Calculated properties

WPd3Cu2 (space group P4/mmm, tetragonal) / rVV10 / calculated energy gap 0.00 eV
Sr2AgAuAsPO8 (space group Amm2, orthorhombic) / HSE / hole effective mass (harmonic mean over directions) 1.533 m_e / Hill-averaged shear modulus G_H 30.52 GPa / modulus of elasticity (Hill average) 82.15 GPa / maximum zone-centre phonon frequency ω_max of the modelled cell 1007 cm-1 / ΔE_mix vs. Amm2 Sr2Ag2AsPO8 and Amm2 Sr2Au2AsPO8 7.323 meV per atom / Hill-averaged Poisson ratio 0.346
elpasolite K2LiAlH6, (001) plane strained biaxially by +0.8% / r²SCAN (remark: without LO-TO splitting) / highest-frequency Γ mode without LO–TO splitting 1511 cm-1
CsKLiP (space group R3m, rhombohedral) / SCAN+rVV10 (remark: doubtful: it relaxed to a cell whose proportions differ from the given one's by over 8%) / hole effective mass (harmonic mean over directions) 0.403 m_e
Ti4AgAl3 (space group I4/mmm, tetragonal), at the lattice parameters of Sc4AgAl3 / LDA (VWN) / density of states N(E) averaged over approximately E_F ± 0.2 eV 1.361 states/eV per atom
tau-manganese aluminum, -0.5% strain applied along the [100] axis / HISS (remark: doubtful) / volume per atom 16.3 A^3/atom
TiP2O6F2 (space group P-3m1, trigonal) / TASK / calculated energy gap 3.41 eV
rubidium bromide (RbBr) (space group P6_3/mmc, hexagonal) / GGA-PBEsol / mean clamped-ion dielectric constant 2.596 / mean long-wavelength refractive index 1.611 / n_e − n_o 0.036; vs experimental value: RbBr (fcc, Fm-3m): refractive index = 1.5528 (at 589 nm); RbBr (rock-salt, Fm-3m): electronic permittivity = 2.33 (square of optical refractive index)